{"compound": "4H-SiC", "space_group": "P63mc", "system": "B on C's site next to Mg on Si's site, 4H polytype, charge 0, spin 1/2, on the hexagonal site of Si and the quasi-cubic site of C, about C1 symmetry, nucleus: Mg with 3 C at 2.05 to 2.15 Å and 1 B at 2.29 Å, part of the defect, 2.15 Å from the atom with the most spin", "method": "DD-PBE0 on HSE06 geometries", "remark": "this charge is never the stable one", "²⁵Mg quadrupolar coupling constant C_Q [MHz]": -20.7, "Voronoi spin population of the atom [electrons]": 0.037}
{"compound": "antiparallel ZnBr₂/SnS₂ heterobilayer (CdI₂-type ZnBr₂ on top) in AbC BaC stacking", "system": "sites lettered from the bottom, anions in capitals, strained to a common lattice", "method": "rev-vdW-DF2", "remark": "not checked against measurements", "valence band maximum with respect to the top-surface vacuum level [eV]": -6.878, "E_CBM − E_vac (top side) [eV]": -5.395}
{"compound": "antipolar orthorhombic (Pbca) HfO2 with Ba on 6.25% of the cation sites and compensating vacancies on 3.12% of the O sites", "system": "clamped to the polar phase's (001) plane at +2% biaxial strain, in its own lowest orientation, one quasi-random Hf30Ba2O62 cell", "method": "r²SCAN+rVV10", "remark": "not checked against measurements", "shortest lattice parameter of the pseudocubic cell [Å]": 4.937, "intermediate pseudocubic lattice parameter [Å]": 5.114, "length of the longest pseudocubic cell edge [Å]": 5.384}
{"compound": "the gas-phase abstraction Ru(cymene)(tmm) + CH3 → Ru(cyclo[C(CH(CH2)(CH3))CHCHC(CH3)CHCH])(tmm) + CH4", "system": "cymene: p-cymene, tmm: trimethylenemethane", "method": "ωB97X-D3(BJ)", "first product's Hirshfeld charge on ruthenium [e]": 0.34, "C-H bond length in the second product (bond formed by the reaction) [Å]": 1.10, "Mayer's bond order for the new carbon-hydrogen bond in the second-listed product": 1.00, "Hirshfeld (stockholder) charge on the second product's C atom [e]": -0.17}
{"compound": "reaction Ru(PhEt)(chd)* + O* → Ru(chd)* + cyclo[C(CH2CH3)(O)CHCHCHCHCH]* on Ru(0001) precovered with 5.0 O per nm²", "system": "1.59 nm² cell, PhEt: ethylbenzene, chd: 1,3-cyclohexadiene", "method": "optB88-vdW//rev-vdW-DF2", "remark": "the same calculation in rev-vdW-DF2 missed its lab check on clean surfaces' barriers; the clean surface's value is doubtful; only an estimate, as no saddle converged; the clean surface's cell may differ in width", "ΔE_TS relative to the clean surface (gas-phase reference for both) [eV]": 0.81}
{"compound": "SiH₃(NiPr₂) on bare beta-Si₃N₄(0001)", "system": "coverage 0.67 per nm², reacted: split into SiC6H14N (on N and Si), H (on Si) and 2 × H (on N), 1 Si-H and 2 C-H bonds opened", "method": "ωB97M-V//r²SCAN+rVV10", "remark": "not checked against measurements; the surface is metastable, as it has a lower form; other products may be lower", "adsorption energy of the reacted state relative to the gas-phase molecule (negative if exothermic) [eV]": -7.79}
{"compound": "the reaction CCHCHO* → CCHCO* + H* on Pt(111)", "method": "harmonic transition-state theory on rev-vdW-DF2", "remark": "this method missed its lab check on barriers", "log10 k_fwd (s⁻¹) at 200 °C": 8.8, "log10 k_fwd (s⁻¹) at 300 °C": 9.7, "log10 k_fwd (s⁻¹) at 400 °C": 10.3, "log10 of the reverse rate constant in s⁻¹ at 300 °C, per site at unit coverages": 5.0}
{"compound": "dissociative electron attachment channel of gaseous Sc(tBu)Cl₂ that releases the tert-butyl anion and leaves neutral ScCl₂", "method": "PBE0-D3(BJ)//ωB97X-D3(BJ)", "remark": "not checked against measurements", "reaction threshold energy from thermochemistry at 0 K [eV]": 2.86}